Computed values

DFT-PBE predicts that the neutral V_O defect (next to 3 Si) in SnSi3O8 (Cmmm, orthorhombic) (relative to the pure elements, supercell of 24 atoms) (remark: doubtful: it includes the strain energy of another functional's geometry) has a formation energy E_f of 5.89 eV.

DFT-PBE gives the (11-20) surface of Ti3HfCN3 (R3m) (6.2 Å film) a surface energy of 2.80 J m⁻².

TPSS gives FePtNi6 (Fm-3m) (remark: doubtful: it includes the strain energy of another functional's geometry) an energy relative to the composition-weighted average of PtNi3 and FeNi3 in their Pm-3m forms of 14.39 meV/atom.

DFT-r2SCAN predicts that the Sb_Te defect in Cd4Se3Te (P4/mmm, tetragonal) (substitution level 1/4) has a density of electronic states g(E) within roughly 0.4 eV on either side of the Fermi level of 0.269 states/eV per atom.

PBE+D3(BJ) predicts that Bi4SbAs3Se6Te6 (Pm, monoclinic) has a volume of 28.1 Å³ per atom.

DFT-PBEsol gives the neutral Se_Pb defect (site 3 of 3) in Pb4SSe3 (Pmmm, orthorhombic) (relative to the pure elements, supercell of 32 atoms) (remark: doubtful) a formation energy E_f of 2.37 eV.

PBE+D3(BJ) gives a film, in (110) orientation, of KCl (around 8 angstroms thick, outermost potassium swapped out for sodium) an E_vac − E_CBM of 2.34 eV.

PET-MAD-S 1.6 (machine-learned potential) gives the neutral V_Ge defect (site 3 of 3) in Nb2Mo2Ge3Si5 (Amm2, orthorhombic) (relative to the pure elements, supercell of 36 atoms) a formation energy E_f of 2.10 eV.